{"formula": "tetragonal NaLiTe", "sg": "P4/nmm", "xc": "rMS-RPBEl", "electron band mass [mₑ]": 0.47}
{"formula": "monoclinic Sr3Rh4Zn2", "sg": "C2/m", "xc": "MS-PBEl", "remark": "doubtful: it includes the strain energy of another functional's geometry", "formation enthalpy [eV per atom]": -0.3}
{"formula": "(110) tetragonal Ir3Rh5 surface", "sg": "P4/mmm", "case": "film 9.5 angstroms in thickness", "xc": "DFT-HSE06", "calculated bandgap energy [eV]": 0.0}
{"formula": "orthorhombic SrI2", "sg": "Pbca", "case": "Cl_I defect (3-fold site), 1/16 substitution", "xc": "AM05", "calculated maximum gap around the Fermi energy [eV]": 4.105, "calculated gap between the highest occupied and lowest unoccupied levels [eV]": 4.105}
{"formula": "MnIr5Sn6", "sg": "P321", "case": "far pair", "xc": "MS2", "remark": "doubtful: it includes the strain energy of another functional's geometry", "pair interaction energy E_int (negative values indicate attraction) [eV]": -0.040}
{"formula": "(11-20) rhombohedral ordered ScP0.5As0.5 surface", "sg": "R-3m", "case": "film 9.4 angstroms in thickness", "xc": "r²SCAN+D3(BJ)+SOC", "DOS within ~0.2 eV of EF [states/eV per atom]": 0.290}
{"formula": "purple plague (AuAl2)", "sg": "Fm-3m", "xc": "vdW-DF-C09", "DOS within ~0.4 eV of EF [states/eV per atom]": 0.293}
{"formula": "(010) orthorhombic Mn3Ru2CoAs3 surface", "sg": "Amm2", "case": "film 16.5 angstroms in thickness", "xc": "MACE-MPA-0 (machine-learned potential)", "surface energy per unit area [J/m²]": 1.3}
{"formula": "monoclinic Ba4Cu3", "sg": "C2/m", "xc": "DFT-r2SCAN", "average distance from Cu to its 6 nearest neighbors [angstrom]": 3.084}
{"formula": "trigonal MgYCuP2", "sg": "P3m1", "case": "Ag_Mg defect, 1/9 substitution", "xc": "DFT (LDA)", "remark": "doubtful: it includes the strain energy of another functional's geometry", "energy of substitution [eV]": 1.4}
{"formula": "(11-20) trigonal TaNb2VC2 surface", "sg": "P3m1", "case": "film 7.7 angstroms in thickness", "xc": "HISS+SOC", "remark": "doubtful: it includes the strain energy of another functional's geometry", "surface energy per unit area [J/m²]": 3.6}
{"formula": "orthorhombic Ti3AlB4", "sg": "Pmmm", "case": "In_Al defect, 1/4 substitution", "xc": "r²SCAN+SOC", "DOS within ~0.4 eV of EF [states/eV per atom]": 0.426}
{"formula": "monoclinic UPb2TeO8", "sg": "P2_1/c", "xc": "DFT-PBEsol", "calculated lowest direct band-gap energy E_dir [eV]": 1.825}
{"formula": "(11-20) hexagonal La2RhAs2 surface", "sg": "P6_3/mmc", "case": "film 8.5 angstroms in thickness", "xc": "DFT-HSE06", "remark": "doubtful: it includes the strain energy of another functional's geometry", "surface energy per unit area [J/m²]": 1.2}
{"formula": "NbRuGe", "sg": "P-6m2", "case": "neutral Ru vacancy, 36-atom cell", "xc": "vdW-DF-cx", "DOS within ~0.4 eV of EF [states/eV per atom]": 0.604}
{"formula": "trigonal InSiTe3", "sg": "P-31m", "case": "sheet, 2 monolayers", "xc": "PBEsol+D3", "direction-averaged hole mass mh (harmonic mean) [mₑ]": 0.284}
{"formula": "cubic RbVN2", "sg": "Fd-3m", "case": "As_N defect, 1/16 substitution", "xc": "DFT-PBEsol", "remark": "doubtful: the cell's symmetry or starting geometry may have kept it from a lower structure", "energy of substitution [eV]": 2.0}
{"formula": "monoclinic SiO2", "sg": "C2/m", "xc": "DFT (LDA)", "remark": "doubtful: it includes the strain energy of another functional's geometry", "formation enthalpy [eV per atom]": -3.1, "experiment": "SiO2 (alpha, P3121): formation enthalpy -910.94 kJ/mol (298 K)"}
{"formula": "monoclinic SbSe", "sg": "C2/m", "case": "neutral Se_i defect, 36-atom simulation cell, Sb-rich chemical potentials", "xc": "mBEEF", "remark": "doubtful: it includes the strain energy of another functional's geometry", "ΔEf [eV]": 1.0}
{"formula": "cubic Ca2Nb2O7", "sg": "Fd-3m", "case": "Sb_Nb defect, 1/8 substitution", "xc": "DFT-HSE06", "calculated maximum gap around the Fermi energy [eV]": 3.039, "calculated gap between the highest occupied and lowest unoccupied levels [eV]": 3.039, "experiment": "undoped Ca2Nb2O7 (phase not stated): band gap 4.3 eV (powder)"}
{"formula": "Cs3AgF4", "sg": "Immm", "case": "neutral Ag vacancy, 32-atom cell", "xc": "r²SCAN+D3(BJ)-ATM", "M_tot per cell [μB]": 1, "largest single-site spin moment (m_max) [μB]": 0.461}
{"formula": "cubic Sc2O3", "sg": "Ia-3", "case": "Lu substituting for Sc (site 1 of 2), 1 in 16", "xc": "r²SCAN+D3(BJ)-ATM", "energy of substitution [eV]": 0.2}
{"formula": "monoclinic BaSeS", "sg": "Cc", "xc": "DFT (LDA)", "formation enthalpy [eV per atom]": -1.5}
{"formula": "cubic Y2O3", "sg": "Ia-3", "case": "Lu substituting for Y (site 2 of 2), 1 in 16", "xc": "DFT-PBEsol", "calculated maximum gap around the Fermi energy [eV]": 4.036, "calculated gap between the highest occupied and lowest unoccupied levels [eV]": 4.036, "experiment": "undoped Y2O3 (Ia-3): band gap 5.6 eV (approximate value)"}